Formula, Symmetry, Method, E_form [eV/atom]
tetragonal Cu2 Zr3, I4/mmm, mBEEF, -0.11